Compound  Space group  System  Theory  Electronic DOS in a window of about ±0.2 eV centered on the Fermi energy [states/eV per atom]
rhombohedral Sn2Ge5Si  R3m  -  DFT-LDA  0.135
monoclinic PbSnSi  Cm  on the lattice of SnGeSi  DFT-LDA  0.037